Calculated properties

Formula; Space group; Method; Total magnetic moment per atom [Bohr magnetons per atom]
MnFe2Zn; P4/mmm; r2SCAN; 2.22
Pd4Pt7In; P-1; r2SCAN; 0.22
Zr6FeIn2; P-62m; r2SCAN; 0.00
Mn3Ni2RhAs3; Amm2; r2SCAN; 0.00
Fe2P5O15; Pc; r²SCAN+U; 0.05
UNBr; R-3m; r²SCAN+rVV10; 0.67
Mn2ZnAl; P4/mmm; r2SCAN; 0.00
BaV(BO3)2; R-3; r²SCAN+U; 0.10